When the (100) facet of Co2ZrSi2 (I4/mmm, No. 139) (film 7.4 angstroms in thickness) is calculated with WC (remark: doubtful: it includes the strain energy of another functional's geometry), the surface energy is 2.99 J/m2.

We ran optB88-vdW on the (100) surface of ZrCuSiAs (P4/nmm) (3.6 Å film) (remark: doubtful: it includes the strain energy of another functional's geometry) and found that its surface energy is 1.64 J/m2.

When the (10-10) facet of CoAu3Cu2Sn6 (P-3m1, No. 164) (film 10.8 angstroms in thickness) is calculated with vdW-DF-cx (remark: doubtful: it includes the strain energy of another functional's geometry), the surface energy is 1.10 J/m2.

We ran BLYP on the (010) facet of wolframite indium tantalate (film 11.6 angstroms in thickness) (remark: doubtful: it includes the strain energy of another functional's geometry) and found that its surface energy is 0.56 J/m2.

We ran DFT (PBEsol) on the (11-20) surface of MnCoS2 (R-3m) (5.3 Å film) (remark: doubtful: it includes the strain energy of another functional's geometry) and found that its surface energy is 0.83 J/m2.

We ran DFT (PBE) on the (11-20) facet of ordered Si0.5Sn0.5 (P63/mmc, No. 194) (film 5.7 angstroms in thickness) (remark: doubtful: it includes the strain energy of another functional's geometry) and found that its surface energy is 0.55 J/m2.

When the (010) surface of NaLiSb2Se4 (Cm) (5.7 Å film) is calculated with SCAN (remark: doubtful: it includes the strain energy of another functional's geometry), the surface energy is 0.15 J/m2.

We ran SevenNet-l3i5 (machine-learned potential) on the (11-20) facet of HfZrCN (R3m, No. 160) (film 9.7 angstroms in thickness) and found that its surface energy is 2.64 J/m2.

When the (11-20) facet of Li2SnN2 (P-3m1, No. 164) (film 4.9 angstroms in thickness) is calculated with r2SCAN meta-GGA, the surface energy is 1.67 J/m2.

When the (11-20) facet of ordered In0.5Ga0.5As0.5Sb0.5 (R3m, No. 160) (film 6.6 angstroms in thickness) is calculated with PET-MAD-S 1.6+D3(BJ) (machine-learned potential), the surface energy is 0.71 J/m2.

We ran DFT (PBEsol) on the (001) facet of rocksalt magnesium oxide (film 12.6 angstroms in thickness) and found that its surface energy is 1.03 J/m2. In experiments on the (001) surface of MgO (Fm-3m), the surface energy is 1.2 J/m² ((001) face, extrapolated to 0 K, cleavage or contact angle).

When the (11-20) facet of wurtzite gallium antimonide (P63mc, No. 186) (film 8.8 angstroms in thickness) is calculated with DFT (PBE), the surface energy is 0.38 J/m2.

We ran PET-MAD-S 1.6 (machine-learned potential) on the (11-20) facet of ordered Mg0.5Zn0.5O (P3m1, No. 156) (film 8.2 angstroms in thickness) and found that its surface energy is 1.35 J/m2.

We ran DFT-LDA on the (10-10) surface of Pb2CdS2Se (P-3m1) (10.7 Å film) (remark: doubtful: it includes the strain energy of another functional's geometry) and found that its surface energy is 0.64 J/m2.

When the (100) facet of Ag2NiSn (Pmn21, No. 31) (film 6.8 angstroms in thickness) is calculated with DFT (PBEsol), the surface energy is 0.98 J/m2.

When the (10-11) facet of AlB2-type niobium diboride (P6/mmm, No. 191) (film 8.3 angstroms in thickness) is calculated with DFT (PBEsol), the surface energy is 2.18 J/m2.